Calculated properties

compound	space group	method	density [g/cm³]	cohesive energy [eV/atom]	states at Fermi level [per eV per atom]
lanthanum palladium arsenide (LaPdAs)	I41md	r²SCAN	7.79	4.99	0.39